Relaxed structures from a DFT study of the reaction Si-C + CH3OH → Si-OCH3 + H-C of one molecule with one Si-C bond in amorphous SiBCN with 8% H (modelled as Si28B24N54C8H10)

They can include metastable forms, forms that only their symmetry keeps from distorting, and reference structures, such as a clean host or a free molecule. Many lattices were held, and may come from another functional. Learned potentials proposed many of the starting structures, and made any amorphous part.

A cell of the film after the gas was taken out (24 B, 8 C, 10 H, 54 N and 28 Si atoms), relaxed in r2SCAN+rVV10:
124
Lattice="10.8446 0.0363 -0.2325 0.0377 11.1321 0.0623 -0.2344 0.0622 10.9848" pbc="T T T"
N 6.144 0.503 -0.036
N 4.614 3.993 0.044
H 8.752 0.922 0.113
N 8.026 6.825 0.097
N 3.84 1.089 0.201
B 2.189 7.208 0.195
Si 3.346 2.83 0.338
N 3.625 7.626 0.438
N 8.34 1.778 0.476
C 7.369 4.038 0.479
H 0.201 7.726 0.643
B 5.835 4.512 0.804
N 1.16 8.029 0.811
C 1.66 11.064 1.081
B 6.234 8.983 1.231
Si 5.213 0.295 1.375
Si 7.29 6.661 1.618
N 5.769 5.675 1.687
N 5.071 9.748 1.682
Si 1.262 9.454 1.833
B 8.115 4.249 1.936
N 2.773 2.558 1.997
Si 3.939 8.431 2.021
Si 7.768 1.629 2.102
N 6.977 8.248 2.22
Si 1.919 1.07 2.357
N 8.614 0.248 2.534
N 6.074 1.16 2.543
N 8.261 5.594 2.496
N 8.386 3.119 2.828
N 2.655 9.159 2.814
H 2.729 5.213 2.866
H 8.086 10.599 2.917
N 0.02 9.653 3.017
Si 10.174 0.099 3.166
Si 4.929 5.697 3.189
N 0.458 1.404 3.275
N 3.536 4.752 3.281
N 4.459 7.332 3.293
Si 3.328 3.098 3.562
B 6.709 8.297 3.656
Si 5.34 0.876 4.134
Si 7.696 5.735 4.101
B 2.779 9.861 4.107
C 3.51 0.133 4.256
B 0.678 2.289 4.401
N 4.748 2.537 4.436
N 6.085 5.064 4.375
Si 8.796 3.289 4.548
N 7.403 7.365 4.468
N 5.703 9.021 4.454
B 4.647 8.057 4.559
N 2.065 2.641 4.694
Si 0.062 9.215 4.741
H 10.42 6.968 4.881
N 8.943 4.987 4.958
C 10.002 10.836 4.982
N 10.08 7.891 5.132
N 10.424 2.687 5.168
C 1.807 9.057 5.24
N 6.694 11.105 5.212
N 7.339 2.788 5.294
Si 5.819 3.621 5.29
H 6.985 7.382 5.399
H 2.647 4.025 5.65
B 6.09 9.828 5.571
Si 2.756 1.297 5.683
N 3.961 7.855 5.786
Si 8.401 10.819 5.779
H 7.417 2.112 6.039
B 2.51 7.826 5.96
N 1.391 0.341 6.24
N 2.915 4.851 6.192
B 9.094 7.938 6.152
Si 10.559 0.943 6.278
B 2.015 10.128 6.328
B 8.962 5.301 6.362
N 8.471 9.215 6.541
N 8.835 0.886 6.909
N 5.116 3.78 6.917
B 1.863 5.542 6.899
N 8.759 6.65 6.87
N 5.905 9.37 6.988
N 2.14 6.966 7.143
Si -0.138 3.486 7.167
N 9.131 4.098 7.19
B 3.915 4.596 7.192
Si 4.35 8.752 7.23
N 3.115 9.949 7.235
C 3.407 1.77 7.436
B 4.908 2.408 7.42
H 5.709 0.578 7.491
N 6.053 1.532 7.598
N 0.907 4.759 7.72
N 0.301 2.039 7.858
Si 7.432 9.28 7.856
Si 7.704 1.273 8.173
B 8.195 6.622 8.19
B 3.206 6.737 8.161
Si 3.266 0.087 8.251
B 8.373 4.017 8.41
C 3.499 5.229 8.644
N 4.066 7.81 8.623
Si 1.814 1.985 8.663
N 7.72 7.869 8.809
N 7.974 5.337 8.86
N 7.521 10.714 8.881
N 8.02 2.768 9.13
Si 1.848 4.798 9.278
N 4.639 10.888 9.261
N 2.005 0.42 9.388
B 4.433 5.012 9.884
Si 6.181 10.437 9.896
N 1.972 3.178 9.972
N 5.483 6.002 10.028
Si 4.709 7.59 10.206
B 7.334 7.915 10.194
B 4.644 0.681 10.267
Si 7.13 5.519 10.297
N 1.447 6.068 10.434
B 7.718 2.868 10.597
H 0.435 6.051 10.585
C 6.14 8.783 10.665
B 2.198 0.385 10.829

A cell of the film with the gas or its products, at a minimum along the reaction's path (24 B, 9 C, 14 H, 54 N, 1 O and 28 Si atoms), relaxed in r2SCAN+rVV10:
130
Lattice="11.104 -0.0794 -0.009 -0.0814 11.1302 0.3757 -0.0096 0.3697 10.8631" pbc="T T T"
N 5.559 5.444 0.224
Si 5.889 3.788 0.251
C 2.448 7.485 0.396
N 3.78 10.111 0.4
N 9.017 8.924 0.492
B 8.058 7.794 0.637
N 10.716 3.235 0.687
N 2.192 4.753 0.74
N 10.801 10.438 0.954
H 5.446 5.779 1.191
B 2.148 6.122 1.247
Si 5.666 8.288 1.176
B 9.345 10.191 1.151
C 2.093 1.71 1.289
Si 3.87 2.224 1.333
B 4.753 10.767 1.318
Si 1.253 3.381 1.376
Si 2.886 8.968 1.461
N 8.807 0.084 1.607
N 7.09 7.453 1.711
N 4.549 0.742 1.784
Si 10.695 6.44 1.79
C 5.943 9.966 1.8
N 6.073 3.313 1.856
B 9.903 3.565 1.859
N 9.541 4.944 2.133
B 0.331 10.048 2.114
N 1.238 6.378 2.373
C 4.236 8.184 2.448
N 1.792 10.028 2.394
Si 2.026 0.532 2.717
N 3.858 3.316 2.727
B 5.019 4.165 2.658
N 9.91 7.471 2.818
Si 7.282 10.703 2.767
B 6.93 2.77 2.893
N 9.853 2.511 3.045
B 5.023 9.401 3.016
Si 9.924 0.213 3.074
N 5.22 5.435 3.074
N 1.101 3.36 3.197
B 8.44 5.015 3.16
B 9.502 8.784 3.211
N 10.503 9.761 3.213
B 0.151 2.278 3.284
N 0.438 0.921 3.387
Si 4.889 0.648 3.508
C 6.711 1.202 3.487
N 7.782 3.764 3.542
Si 7.28 7.419 3.497
H 1.344 8.965 3.459
Si 4.407 6.751 3.672
C 8.066 9.066 3.744
Si 2.71 2.894 3.909
B 9.795 6.558 3.936
B 1.449 6.745 3.851
N 3.145 1.141 3.98
N 8.378 6.145 4.092
O 1.373 8.342 4.248
N 4.989 10.075 4.319
N 8.889 0.097 4.474
Si 9.06 3.04 4.527
N 2.85 6.401 4.487
N 5.835 7.499 4.478
H 3.22 9.223 4.512
B 7.764 1.066 4.64
C 0.072 6.237 4.6
H 5.902 3.947 4.935
B 8.114 9.933 5
Si 0.571 4.503 5.106
C 2.332 9.015 5.083
N 2.25 3.782 5.316
H 1.891 9.965 5.406
Si 5.708 8.893 5.465
N 8.07 2.098 5.589
N 10.202 3.69 5.632
N 5.883 3.466 5.842
Si 2.831 5.325 5.81
H 2.572 8.401 5.934
N 7.159 9.659 6.039
H 0.209 9.145 6.237
B 7.258 3.092 6.256
Si -0.002 6.81 6.409
N 4.308 5.294 6.627
N 1.157 5.481 6.721
B 5.031 4 6.833
H 8.788 6.544 6.759
N 4.869 8.245 6.814
N 0.397 8.436 6.945
H 7.161 10.141 6.934
N 9.647 6.111 7.104
Si 9.588 4.382 7.166
N 7.925 3.891 7.311
H 4.253 8.863 7.345
Si 4.867 6.663 7.549
H 4.531 0.996 7.773
B 0.996 4.798 8.045
N 5.306 3.464 8.172
N 10.83 4.09 8.403
N 6.283 6.128 8.413
Si 6.744 4.411 8.493
Si 1.045 8.874 8.508
N 4.211 1.206 8.72
N 3.667 7.022 8.728
N 2.223 5.039 8.764
B 2.392 6.461 8.788
N 2.719 9.589 8.911
B 4.608 2.557 9.111
N 1.193 7.258 9.102
H 9.3 1.427 9.391
N 10.315 1.495 9.45
H 8.481 7.504 9.514
N 10.935 9.58 9.52
N 1.715 0.626 9.833
Si 10.952 3.074 9.832
Si 3.096 11.059 9.778
Si 3.66 8.314 9.862
N 1.542 3.021 10.008
Si 6.285 6.882 10.002
N 7.235 3.905 10.055
Si 2.744 4.251 10.162
Si 0.041 11.26 10.2
N 7.918 7.311 10.342
N 5.343 8.347 10.329
H 8.055 4.383 10.44
C 4.318 3.281 10.518
B 1.083 7.543 10.517
B 10.239 8.792 10.627
B 1.829 1.788 10.686
N 10.849 7.559 11.089

A cell of the film with the gas or its products, at a minimum along the reaction's path (24 B, 9 C, 14 H, 54 N, 1 O and 28 Si atoms), relaxed in r2SCAN+rVV10:
130
Lattice="11.104 -0.0794 -0.009 -0.0814 11.1302 0.3757 -0.0096 0.3697 10.8631" pbc="T T T"
Si 5.883 3.775 0.19
C 2.449 7.483 0.348
N 9.055 8.893 0.396
N 3.818 10.111 0.396
N 10.731 3.244 0.613
N 2.21 4.733 0.642
B 8.09 7.775 0.574
N 10.908 10.283 0.99
H 5.438 5.779 1.127
B 2.15 6.096 1.128
Si 5.691 8.303 1.107
B 9.437 10.099 1.126
C 2.097 1.684 1.239
Si 3.868 2.215 1.27
Si 1.264 3.358 1.295
B 4.781 10.772 1.297
Si 2.896 8.966 1.452
Si 10.638 6.393 1.639
N 7.106 7.458 1.649
N 4.574 0.756 1.745
N 6.061 3.301 1.799
B 9.904 3.556 1.783
C 5.973 9.965 1.773
N 9.504 4.934 2.02
N 8.829 11.108 1.989
B 0.431 9.906 2.19
N 1.203 6.298 2.252
C 4.274 8.166 2.36
N 1.876 9.983 2.455
N 3.839 3.332 2.643
B 5.008 4.159 2.594
Si 2.04 0.501 2.68
N 9.848 7.424 2.659
Si 7.331 10.674 2.726
B 6.924 2.744 2.825
N 9.86 2.549 2.959
N 5.199 5.424 3.038
B 5.017 9.386 2.964
Si 9.995 0.055 3.096
N 1.101 3.338 3.116
B 8.412 4.996 3.062
B 0.136 2.26 3.196
B 9.534 8.715 3.194
N 0.435 0.906 3.333
N 10.601 9.619 3.299
C 6.732 1.165 3.427
Si 7.269 7.402 3.436
Si 4.884 0.637 3.464
N 7.768 3.748 3.462
Si 4.396 6.769 3.575
B 1.419 6.51 3.661
C 8.096 9.017 3.733
Si 2.703 2.914 3.836
B 9.765 6.533 3.8
N 3.152 1.17 3.937
N 8.36 6.117 4.005
N 4.902 10.049 4.272
Si 9.063 3.036 4.431
N 2.771 6.519 4.375
N 5.816 7.494 4.425
C 0.057 6.298 4.491
B 7.791 1.047 4.576
N 8.825 11.187 4.828
H 5.912 3.985 4.852
Si 0.556 4.528 5.044
H 2.798 9.529 4.955
B 8.111 9.903 4.973
N 2.25 3.867 5.217
H 1.044 9.638 5.313
Si 5.68 8.899 5.386
N 8.077 2.097 5.508
N 10.206 3.679 5.545
Si 2.789 5.42 5.734
C 2.048 9.675 5.726
N 5.883 3.504 5.759
N 7.114 9.674 5.987
B 7.251 3.084 6.175
H 2.227 10.623 6.245
Si 10.985 6.769 6.303
N 4.295 5.352 6.519
N 1.101 5.542 6.644
H 8.669 6.404 6.603
B 5.015 4.033 6.741
O 2.189 8.571 6.672
N 4.865 8.264 6.782
H 3.185 8.447 6.783
H 7.092 10.22 6.846
N 9.556 6.039 6.953
N 10.988 8.373 6.989
Si 9.578 4.328 7.091
N 7.916 3.838 7.254
H 10.047 8.572 7.328
Si 4.892 6.644 7.512
H 4.812 8.938 7.555
H 4.54 0.976 7.725
B 0.978 4.819 7.967
N 5.271 3.494 8.085
N 10.829 4.058 8.327
Si 1.106 8.837 8.265
Si 6.739 4.387 8.424
N 6.315 6.117 8.352
N 4.249 1.199 8.678
N 2.231 5.02 8.658
B 2.434 6.441 8.718
N 3.719 6.99 8.708
N 2.805 9.598 8.925
B 4.612 2.559 9.039
N 1.27 7.268 8.993
H 9.337 1.338 9.517
N 10.354 1.426 9.503
H 8.523 7.419 9.474
N 11.017 9.549 9.452
N 1.76 0.614 9.793
Si 10.967 3.038 9.774
Si 3.671 8.314 9.825
Si 3.149 11.045 9.768
N 1.556 3.005 9.946
N 7.218 3.876 9.988
Si 6.305 6.868 9.954
Si 2.753 4.232 10.066
Si 0.114 11.181 10.22
N 7.942 7.265 10.297
N 5.374 8.346 10.264
C 4.32 3.271 10.448
H 8.055 4.331 10.363
B 1.108 7.558 10.401
B 10.282 8.757 10.51
B 1.849 1.773 10.634
N 5.558 5.802 11.032
N 10.857 7.495 10.952

A cell of the film after the reaction (24 B, 9 C, 14 H, 54 N, 1 O and 28 Si atoms), relaxed in r2SCAN+rVV10:
130
Lattice="11.104 -0.0794 -0.009 -0.0814 11.1302 0.3757 -0.0096 0.3697 10.8631" pbc="T T T"
Si 5.919 3.782 0.266
N 5.615 5.438 0.308
C 2.353 7.482 0.445
N 9.01 8.935 0.503
N 3.768 9.984 0.493
N 10.787 3.36 0.692
N 2.292 4.758 0.661
B 8.056 7.805 0.67
H 1.585 8.288 0.664
N 10.818 10.378 1.056
B 2.038 6.059 1.175
Si 5.687 8.298 1.232
B 9.365 10.162 1.215
C 2.103 1.868 1.324
H 5.584 5.763 1.285
Si 3.918 2.266 1.372
B 4.72 10.719 1.376
Si 1.291 3.529 1.463
N 8.849 0.039 1.705
Si 10.551 6.36 1.709
N 4.501 0.725 1.815
B 9.886 3.615 1.832
N 7.112 7.468 1.759
N 6.039 3.24 1.867
Si 2.833 8.921 1.883
C 5.949 9.971 1.874
N 9.396 4.963 2.042
N 1.07 6.077 2.241
B 0.396 10.056 2.234
N 1.846 10.26 2.36
C 4.324 8.108 2.507
Si 2.032 0.657 2.713
B 5.056 4.159 2.7
N 3.859 3.37 2.772
N 9.886 7.461 2.752
Si 7.293 10.702 2.836
B 6.914 2.742 2.919
N 9.857 2.629 3.026
B 8.371 5.024 3.136
N 5.363 5.403 3.142
B 5.052 9.372 3.082
Si 9.961 0.126 3.172
B 0.122 2.332 3.284
N 1.107 3.407 3.282
O 1.743 8.127 3.334
B 9.543 8.758 3.258
N 10.584 9.702 3.346
N 0.412 0.98 3.388
Si 4.864 0.631 3.544
C 6.704 1.184 3.538
N 7.741 3.77 3.542
B 1.465 6.694 3.629
Si 7.304 7.412 3.553
Si 4.478 6.688 3.724
C 8.108 9.043 3.819
B 9.817 6.575 3.911
N 3.147 1.179 4.022
Si 2.736 2.918 3.976
N 8.412 6.131 4.104
N 2.884 6.28 4.396
N 4.928 10.052 4.373
N 8.889 0.091 4.546
Si 9.061 3.107 4.511
C 2.019 8.884 4.538
H 2.956 9.422 4.46
C 0.133 6.342 4.552
N 5.872 7.483 4.558
B 7.781 1.089 4.684
H 1.198 9.58 4.69
H 5.936 4.072 4.964
Si 0.602 4.54 5.04
B 8.099 9.924 5.064
N 2.259 3.77 5.391
H 2.123 8.195 5.361
Si 5.663 8.883 5.52
N 8.101 2.152 5.596
N 10.211 3.783 5.596
Si 2.843 5.327 5.813
N 5.916 3.553 5.851
N 7.113 9.671 6.082
B 7.29 3.159 6.257
H 0.32 9.245 6.276
Si 0.067 6.883 6.379
N 4.297 5.321 6.686
N 1.189 5.547 6.705
H 8.846 6.63 6.746
N 4.776 8.243 6.841
B 5.046 4.027 6.858
N 0.492 8.509 6.957
H 7.092 10.2 6.95
Si 9.625 4.457 7.148
N 9.708 6.19 7.072
N 7.961 3.961 7.312
H 4.135 8.86 7.343
Si 4.833 6.683 7.627
H 4.531 0.914 7.869
B 1.029 4.835 8.016
N 5.341 3.436 8.175
N 10.863 4.127 8.386
Si 6.764 4.421 8.505
N 6.261 6.135 8.466
Si 1.075 8.917 8.543
N 2.26 5.06 8.739
N 4.239 1.17 8.814
B 2.421 6.477 8.812
N 3.679 7.065 8.863
N 2.71 9.618 8.992
B 4.651 2.534 9.142
N 1.19 7.254 9.068
H 8.456 7.532 9.539
H 9.326 1.464 9.556
N 10.344 1.524 9.571
N 10.961 9.605 9.576
Si 11.01 3.122 9.838
N 1.592 3.013 9.934
Si 3.098 11.056 9.914
N 1.734 0.634 9.972
Si 3.665 8.414 9.972
N 7.267 3.914 10.067
Si 2.795 4.221 10.107
Si 6.279 6.879 10.055
Si 0.064 11.277 10.317
H 8.078 4.413 10.445
N 7.908 7.327 10.373
B 0.957 7.408 10.443
N 5.346 8.343 10.403
C 4.363 3.283 10.524
B 10.209 8.799 10.613
B 1.841 1.855 10.743
N 10.752 7.496 11.013

A cell of the film with the gas or its products, at a minimum along the reaction's path (24 B, 9 C, 14 H, 54 N, 1 O and 28 Si atoms), relaxed in r2SCAN+rVV10:
130
Lattice="11.104 -0.0794 -0.009 -0.0814 11.1302 0.3757 -0.0096 0.3697 10.8631" pbc="T T T"
N 10.877 7.071 0.344
Si 5.911 3.714 0.406
N 5.606 5.371 0.382
C 2.463 7.427 0.563
N 3.836 10.039 0.586
N 9.065 8.832 0.652
N 10.77 3.209 0.844
B 8.102 7.711 0.811
N 2.255 4.666 0.877
H 5.495 5.71 1.347
Si 5.718 8.226 1.349
N 10.927 10.191 1.251
B 2.184 6.032 1.35
B 9.452 10.034 1.389
C 2.117 1.609 1.471
Si 3.896 2.133 1.482
Si 1.3 3.297 1.529
B 4.814 10.695 1.502
Si 2.916 8.899 1.68
Si 10.668 6.338 1.893
N 7.134 7.378 1.889
N 4.604 0.678 1.955
N 6.106 3.235 2.008
B 9.943 3.515 2.018
C 5.992 9.887 2.014
N 9.539 4.891 2.258
N 8.869 11.038 2.266
N 1.242 6.238 2.473
B 0.457 9.829 2.457
C 4.291 8.089 2.577
N 1.904 9.909 2.701
B 5.042 4.086 2.807
Si 2.061 0.425 2.929
N 3.879 3.248 2.853
N 9.891 7.372 2.916
Si 7.348 10.615 2.961
B 6.956 2.688 3.051
N 9.896 2.514 3.195
B 5.021 9.314 3.194
N 1.137 3.276 3.346
B 8.447 4.951 3.299
N 5.224 5.348 3.258
B 0.164 2.202 3.427
B 9.564 8.656 3.458
N 0.453 0.847 3.576
N 10.645 9.549 3.59
Si 4.899 0.559 3.686
C 6.751 1.11 3.671
N 7.796 3.702 3.683
Si 7.304 7.343 3.683
Si 4.433 6.7 3.801
Si 9.937 11.106 3.752
B 1.475 6.446 3.88
C 8.123 8.955 3.975
Si 2.747 2.834 4.05
B 9.815 6.483 4.062
N 3.178 1.096 4.164
N 8.409 6.061 4.258
N 4.871 9.979 4.491
N 2.816 6.44 4.6
N 5.842 7.431 4.645
Si 9.1 3.013 4.66
C 0.133 6.256 4.723
B 7.816 1.004 4.826
H 5.964 3.975 5.078
N 8.831 11.121 5.1
B 8.093 9.838 5.217
Si 0.62 4.464 5.25
N 2.31 3.779 5.428
Si 5.625 8.829 5.62
N 8.127 2.074 5.741
N 10.233 3.698 5.764
Si 2.855 5.326 5.945
N 5.942 3.477 5.976
H 0.754 9.079 6.229
N 7.073 9.606 6.2
B 7.316 3.086 6.389
Si 0.126 6.818 6.535
N 4.327 5.27 6.763
N 1.2 5.427 6.857
H 8.9 6.583 6.95
B 5.06 3.973 6.96
N 4.778 8.178 6.955
N 0.701 8.415 7.003
H 7.034 10.131 7.068
N 9.765 6.126 7.242
Si 9.647 4.383 7.311
N 7.976 3.896 7.45
H 4.11 8.774 7.448
Si 4.869 6.623 7.718
H 4.458 0.959 7.889
H 8.049 0.634 8.023
B 1.036 4.727 8.188
N 5.33 3.418 8.298
N 10.875 4 8.547
Si 6.764 4.382 8.618
N 6.307 6.093 8.562
Si 1.154 8.836 8.652
N 4.21 1.162 8.86
N 2.256 4.971 8.911
N 3.711 6.94 8.944
H 6.339 11.153 8.875
B 2.427 6.395 8.954
N 2.797 9.532 9.088
B 4.633 2.502 9.246
N 1.234 7.208 9.234
C 7.379 11.294 9.199
H 7.805 10.313 9.427
H 8.525 7.424 9.689
N 11.006 9.497 9.693
N 10.363 1.377 9.807
H 7.34 1.875 9.869
N 1.765 0.536 10.027
O 7.514 0.923 10.032
H 9.351 1.28 9.996
Si 11.001 2.983 10.007
Si 3.152 10.995 9.967
Si 3.707 8.256 10.053
N 1.594 2.938 10.172
N 7.244 3.82 10.178
Si 6.319 6.824 10.164
Si 2.788 4.169 10.299
N 7.956 7.227 10.511
N 5.393 8.288 10.502
Si 0.112 11.135 10.489
H 8.088 4.255 10.564
C 4.356 3.202 10.664
B 1.11 7.478 10.652
B 10.285 8.697 10.773
B 1.866 1.704 10.867

A cell of the film with the gas or its products, at a minimum along the reaction's path (24 B, 9 C, 14 H, 54 N, 1 O and 28 Si atoms), relaxed in r2SCAN+rVV10:
130
Lattice="11.104 -0.0794 -0.009 -0.0814 11.1302 0.3757 -0.0096 0.3697 10.8631" pbc="T T T"
Si 5.92 3.716 0.422
N 5.592 5.372 0.402
N 10.88 7.068 0.362
C 2.463 7.423 0.583
N 3.821 10.034 0.612
N 9.073 8.823 0.68
B 8.101 7.705 0.834
N 10.767 3.209 0.859
N 2.252 4.666 0.893
N 10.929 10.206 1.261
H 5.461 5.714 1.362
B 2.184 6.029 1.37
Si 5.714 8.218 1.372
B 9.456 10.029 1.407
C 2.116 1.607 1.482
Si 3.896 2.138 1.499
Si 1.301 3.295 1.542
B 4.798 10.693 1.524
Si 2.911 8.894 1.702
Si 10.671 6.337 1.914
N 7.132 7.376 1.911
N 4.597 0.679 1.975
N 6.1 3.238 2.029
B 9.94 3.516 2.032
C 5.989 9.892 2.015
N 9.541 4.892 2.276
N 8.851 11.044 2.259
N 1.244 6.237 2.494
B 0.454 9.837 2.469
C 4.289 8.089 2.599
N 1.898 9.906 2.721
B 5.038 4.088 2.826
Si 2.059 0.427 2.943
N 3.874 3.25 2.87
N 9.896 7.374 2.934
Si 7.342 10.606 2.985
B 6.951 2.693 3.069
N 9.892 2.511 3.209
B 5.015 9.318 3.21
B 8.447 4.954 3.316
N 5.222 5.349 3.28
B 0.163 2.205 3.441
N 1.135 3.277 3.357
B 9.559 8.659 3.467
N 0.45 0.85 3.587
N 10.629 9.563 3.589
Si 4.894 0.564 3.707
C 6.746 1.114 3.687
N 7.795 3.706 3.7
Si 7.301 7.343 3.703
Si 4.433 6.701 3.826
Si 9.926 11.123 3.757
B 1.476 6.449 3.901
C 8.12 8.957 3.983
Si 2.742 2.837 4.067
B 9.817 6.488 4.082
N 3.172 1.099 4.179
N 8.412 6.064 4.276
N 4.869 9.982 4.503
N 2.816 6.445 4.621
Si 9.1 3.02 4.674
C 0.134 6.262 4.743
N 5.843 7.432 4.666
B 7.81 1.009 4.837
H 5.954 3.981 5.102
N 8.822 11.126 5.104
B 8.081 9.837 5.23
Si 0.619 4.473 5.273
N 2.304 3.785 5.441
Si 5.628 8.833 5.64
N 8.13 2.079 5.756
N 10.231 3.705 5.78
N 5.939 3.48 5.999
Si 2.857 5.328 5.964
H 0.767 9.083 6.248
N 7.066 9.617 6.211
B 7.309 3.092 6.409
Si 0.126 6.824 6.553
N 4.326 5.269 6.783
N 1.199 5.431 6.875
B 5.062 3.972 6.99
H 8.899 6.598 6.98
N 4.773 8.176 6.967
N 0.704 8.42 7.022
H 6.985 10.254 7.012
Si 9.642 4.393 7.328
N 9.765 6.135 7.26
H 7.962 0.99 7.533
N 7.978 3.898 7.467
H 4.113 8.776 7.468
Si 4.874 6.622 7.735
O 7.141 0.575 7.853
H 4.699 0.875 8.016
B 1.037 4.732 8.204
N 5.331 3.428 8.329
N 10.873 4.009 8.562
N 6.31 6.093 8.58
Si 6.773 4.372 8.652
Si 1.16 8.837 8.671
N 4.272 1.137 8.907
N 2.257 4.973 8.926
B 2.429 6.396 8.97
N 3.712 6.94 8.961
N 2.799 9.53 9.111
B 4.654 2.495 9.272
N 1.235 7.209 9.252
H 8.215 10.508 9.491
C 7.284 11.083 9.497
H 8.515 7.431 9.708
N 11.006 9.498 9.711
H 6.459 10.392 9.682
N 10.363 1.386 9.808
H 7.381 0.696 9.934
N 1.77 0.55 10.021
H 9.368 1.319 10.031
Si 11.002 3.003 10.022
Si 3.165 10.997 9.982
Si 3.703 8.252 10.073
N 1.592 2.947 10.188
N 7.265 3.852 10.214
Si 6.313 6.818 10.182
Si 2.795 4.173 10.314
N 7.949 7.231 10.532
N 5.387 8.283 10.526
Si 0.121 11.136 10.501
H 8.08 4.339 10.6
C 4.357 3.205 10.684
B 1.112 7.473 10.67
B 10.289 8.693 10.793
B 1.869 1.71 10.875

A cell of the film after the reaction (24 B, 9 C, 14 H, 54 N, 1 O and 28 Si atoms), relaxed in r2SCAN+rVV10:
130
Lattice="11.104 -0.0794 -0.009 -0.0814 11.1302 0.3757 -0.0096 0.3697 10.8631" pbc="T T T"
N 10.859 7.109 0.275
Si 5.974 3.751 0.415
N 5.759 5.412 0.426
C 2.435 7.481 0.487
N 9.142 8.941 0.585
N 4.029 10.046 0.602
B 8.09 7.897 0.654
N 10.792 3.246 0.803
N 2.257 4.727 0.819
Si 5.669 8.606 0.959
N 10.946 10.322 1.222
B 2.17 6.096 1.286
B 9.47 10.144 1.336
H 5.645 5.826 1.354
C 2.173 1.709 1.471
Si 3.967 2.214 1.506
Si 1.32 3.368 1.505
Si 2.933 8.954 1.643
B 4.902 10.745 1.62
N 7.1 7.63 1.707
Si 10.657 6.4 1.832
N 8.959 0.011 1.867
N 4.61 0.722 2.02
N 6.09 3.254 2.032
B 9.954 3.57 1.973
H 6.83 9.35 1.989
N 9.533 4.947 2.207
N 1.231 6.297 2.415
B 0.492 9.936 2.406
C 6.024 9.981 2.388
C 4.296 8.172 2.453
N 1.936 10.014 2.63
N 3.881 3.372 2.845
B 5.068 4.173 2.827
N 9.898 7.454 2.847
Si 2.097 0.514 2.905
B 6.939 2.751 3.102
Si 7.423 10.839 3.132
N 9.909 2.584 3.164
B 8.433 5.018 3.246
Si 10.066 0.062 3.331
N 1.141 3.37 3.313
N 5.315 5.424 3.314
B 0.181 2.288 3.396
B 9.625 8.743 3.415
B 5.144 9.11 3.446
N 0.484 0.937 3.546
Si 7.338 7.496 3.475
N 10.7 9.639 3.546
Si 4.412 6.782 3.64
N 7.81 3.768 3.681
Si 4.858 0.578 3.771
C 6.728 1.216 3.765
B 1.464 6.519 3.821
Si 2.747 2.924 4.025
B 9.789 6.575 3.999
C 8.21 9.018 3.956
N 8.357 6.171 4.146
N 3.169 1.202 4.168
N 5.805 7.82 4.341
N 2.828 6.501 4.52
Si 9.127 3.089 4.635
C 0.12 6.347 4.676
N 4.747 10.05 4.661
B 7.843 1.093 4.863
N 8.844 11.199 5.038
H 6.017 4.012 5.073
Si 0.626 4.558 5.209
B 8.146 9.883 5.191
N 2.3 3.856 5.396
N 10.246 3.795 5.727
Si 5.652 8.967 5.663
N 8.207 2.141 5.758
Si 2.883 5.391 5.882
N 5.992 3.5 5.963
H 0.795 9.15 6.178
N 7.147 9.665 6.201
B 7.366 3.139 6.392
Si 0.133 6.894 6.494
N 4.358 5.276 6.696
N 1.211 5.506 6.813
B 5.09 3.981 6.932
H 8.908 6.657 6.933
N 4.886 8.151 6.934
N 0.725 8.49 6.955
H 7.148 10.206 7.061
N 9.777 6.199 7.211
Si 9.66 4.455 7.286
N 8.007 3.949 7.449
H 4.127 8.697 7.351
Si 4.899 6.596 7.686
H 4.595 0.963 7.916
B 1.039 4.752 8.126
N 5.353 3.431 8.274
N 10.883 4.043 8.503
Si 6.788 4.37 8.628
N 6.303 6.066 8.553
Si 1.185 8.891 8.604
N 3.641 6.933 8.787
N 4.29 1.181 8.865
N 2.243 4.963 8.864
B 2.374 6.389 8.855
H 7.077 0.336 8.994
H 6.025 10.022 8.957
N 2.834 9.571 9.062
B 4.68 2.531 9.243
N 1.215 7.245 9.162
H 7.772 9.861 9.247
H 9.457 1.29 9.514
H 8.5 7.559 9.529
C 6.861 10.392 9.57
N 10.458 1.406 9.668
N -0.032 9.636 9.671
Si 3.628 8.193 9.93
Si 11.04 3.022 9.958
Si 3.264 11.008 9.976
N 1.883 0.525 10.114
N 1.627 2.94 10.132
Si 6.331 6.85 10.119
N 7.284 3.828 10.181
Si 2.804 4.192 10.262
N 5.262 8.184 10.332
N 7.935 7.414 10.363
H 8.136 4.269 10.541
Si 0.196 11.181 10.46
B 1.087 7.513 10.583
C 4.399 3.257 10.656
B 10.321 8.766 10.726
B 1.937 1.744 10.882
O 6.635 10.223 10.941
